First-principles data

With PBE force theorem, Monte Carlo, we obtain for L12 MnPd₃ (Pm3̄m, cubic) (transition: Curie) a Curie temperature T_C from force-theorem exchange parameters of 153 K. As measured, MnPd3 (Pm-3m) has a Curie temperature of 190 K (L1_2 (Cu3Au type), ordered alloy, heat-treated under high pressure).

Calculations on LiGa₂SbO₆ (P1, triclinic) with r2SCAN+U yield an E_form of -2.00 eV/atom.

With r2SCAN, we obtain for AgRuCl₆ (R3̄, rhombohedral) an E_form of -0.66 eV/atom.

With r2SCAN+U, we obtain for LiV₂O₅ (Cm, monoclinic) an E_form of -2.39 eV/atom.

With rev-vdW-DF2, we obtain for ZrNI (R3̄m, rhombohedral) an E_form of -1.51 eV/atom.

With r2SCAN, we obtain for LiSr5Si2Bi (Imm2) a mass per unit volume of 3.50 g/cm3 and a cohesive energy E_c of 3.04 eV/atom.

Calculations on CsZnAlSe₃ (C222₁, orthorhombic) with r2SCAN yield a V/N of 31.0 Å^3/atom.

With r2SCAN, we obtain for Ti₃O₅ (Cmcm, orthorhombic) an E_form of -3.23 eV/atom. In experiments on Ti3O5 (α), the formation enthalpy is -2460 kJ/mol (298 K).